According to optB86b-vdW, monoclinic Sm$_2$(CN$_2$)$_3$ [C2/m] has a mass per unit volume of 4.71 g cm⁻³ and an energy above the convex hull of competing phases of -222 meV/atom. At the r²SCAN+rVV10 level, SrC4O4 [I4/mcm] shows a mass per unit volume of 3.02 g cm⁻³, an energy above the convex hull of competing phases of 336 meV/atom and a cohesive energy (E$_{coh}$) of 6.20 eV/atom. At the r²SCAN+rVV10 level, Hg2BeTe3 [Cmc21] shows a mass per unit volume of 7.36 g cm⁻³, an energy above the convex hull of competing phases of 13 meV/atom and a cohesive energy (E$_{coh}$) of 2.40 eV/atom. At the r²SCAN level, cubic CoPd$_3$ [Pm$\bar{3}$m] shows a mass per unit volume of 11.03 g cm⁻³ and a cohesive energy (E$_{coh}$) of 4.25 eV/atom. At the r²SCAN+rVV10 level, tetragonal La$_4$GeP$_2$ [I$\bar{4}$2d] shows a mass per unit volume of 6.06 g cm⁻³, an energy above the convex hull of competing phases of 28 meV/atom, a cohesive energy (E$_{coh}$) of 5.36 eV/atom and a DOS(E$_F$) of 0.99 per eV per atom. At the r²SCAN level, chalcopyrite-type zinc germanium diphosphide shows a mass per unit volume of 4.17 g cm⁻³, an energy above the convex hull of competing phases of -42 meV/atom and a cohesive energy (E$_{coh}$) of 3.32 eV/atom. As measured, it has a density of 4.12 g/cm³ (single crystal). At the r²SCAN level, orthorhombic CaCu$_2$Si [Pnma] shows a mass per unit volume of 4.90 g cm⁻³, an energy above the convex hull of competing phases of 41 meV/atom, a cohesive energy (E$_{coh}$) of 3.94 eV/atom and a DOS(E$_F$) of 0.27 per eV per atom. According to r²SCAN, monoclinic Zn$_2$VIO$_7$ [Pc] has a mass per unit volume of 4.90 g cm⁻³, an energy above the convex hull of competing phases of -7 meV/atom and a cohesive energy (E$_{coh}$) of 4.14 eV/atom. At the r²SCAN level, hexagonal Sc$_2$BiTe [P6$_3$/mmc] shows a mass per unit volume of 6.70 g cm⁻³, an energy above the convex hull of competing phases of 15 meV/atom, a cohesive energy (E$_{coh}$) of 4.25 eV/atom and a DOS(E$_F$) of 0.62 per eV per atom. At the r²SCAN level, orthorhombic Mg$_2$Ni$_2$Ge [Immm] shows a mass per unit volume of 5.25 g cm⁻³, an energy above the convex hull of competing phases of 57 meV/atom, a cohesive energy (E$_{coh}$) of 3.62 eV/atom and a DOS(E$_F$) of 0.33 per eV per atom. According to r²SCAN, tetragonal HfNiAg [I4mm] has a mass per unit volume of 11.82 g cm⁻³, an energy above the convex hull of competing phases of 122 meV/atom, a cohesive energy (E$_{coh}$) of 4.84 eV/atom and a DOS(E$_F$) of 0.36 per eV per atom. At the r²SCAN level, La5Pb3C [P63/mcm] shows a mass per unit volume of 7.86 g cm⁻³, an energy above the convex hull of competing phases of 37 meV/atom, a cohesive energy (E$_{coh}$) of 4.67 eV/atom and a DOS(E$_F$) of 0.74 per eV per atom. According to r²SCAN, Y4SiS3 [I4/mmm] has a mass per unit volume of 4.49 g cm⁻³, an energy above the convex hull of competing phases of -9 meV/atom, a cohesive energy (E$_{coh}$) of 5.75 eV/atom and a DOS(E$_F$) of 0.31 per eV per atom. According to r²SCAN+rVV10, delafossite silver indium oxide [R$\bar{3}$m] has a mass per unit volume of 7.26 g cm⁻³, an energy above the convex hull of competing phases of -22 meV/atom and a cohesive energy (E$_{coh}$) of 4.15 eV/atom. According to r²SCAN, orthorhombic Zr$_3$Pd$_4$Si$_4$ [Immm] has a mass per unit volume of 7.59 g cm⁻³, an energy above the convex hull of competing phases of 9 meV/atom, a cohesive energy (E$_{coh}$) of 5.68 eV/atom and a DOS(E$_F$) of 0.18 per eV per atom. At the r²SCAN level, rhombohedral Y$_2$N [R$\bar{3}$m] shows a mass per unit volume of 5.02 g cm⁻³, an energy above the convex hull of competing phases of 78 meV/atom, a cohesive energy (E$_{coh}$) of 5.58 eV/atom and a DOS(E$_F$) of 0.34 per eV per atom. According to HSE06+D3, trigonal AuSb$_4$Te$_7$ [P$\bar{3}$m1] has a mass per unit volume of 7.58 g cm⁻³ and an energy above the convex hull of competing phases of 20 meV/atom. At the r²SCAN level, tetragonal Li$_2$MgCdP$_2$ [I$\bar{4}$2d] shows a mass per unit volume of 3.21 g cm⁻³, an energy above the convex hull of competing phases of -1 meV/atom and a cohesive energy (E$_{coh}$) of 2.85 eV/atom. At the PBEsol level, orthorhombic V$_{12}$AuGa$_3$ [Pmmm] shows a mass per unit volume of 7.91 g cm⁻³, an energy above the convex hull of competing phases of -1 meV/atom and a DOS(E$_F$) of 1.76 per eV per atom. According to r²SCAN, monoclinic trititanium pentaoxide [C2/m] has a mass per unit volume of 4.28 g cm⁻³, an energy above the convex hull of competing phases of 4 meV/atom and a DOS(E$_F$) of 0.25 per eV per atom. Measurements on Ti3O5 (C2/m) find a density of 4.24 g/cm³ (monoclinic, theoretical density). At the r²SCAN level, hexagonal BaAg$_4$Al$_6$ [P$\bar{6}$m2] shows a mass per unit volume of 5.70 g cm⁻³, an energy above the convex hull of competing phases of 17 meV/atom, a cohesive energy (E$_{coh}$) of 3.35 eV/atom and a DOS(E$_F$) of 0.25 per eV per atom. At the r²SCAN level, tetragonal NiSb$_2$O$_4$ [P4$_2$/mbc] shows a mass per unit volume of 5.79 g cm⁻³, an energy above the convex hull of competing phases of -20 meV/atom and a cohesive energy (E$_{coh}$) of 4.38 eV/atom. At the r²SCAN+rVV10 level, rhombohedral ErSiO [R$\bar{3}$m] shows a mass per unit volume of 7.08 g cm⁻³ and an energy above the convex hull of competing phases of -4 meV/atom. At the r²SCAN level, tetragonal YCo$_9$Si$_2$ [I4$_1$/amd] shows a mass per unit volume of 7.65 g cm⁻³, an energy above the convex hull of competing phases of 96 meV/atom, a cohesive energy (E$_{coh}$) of 4.89 eV/atom and a DOS(E$_F$) of 0.70 per eV per atom.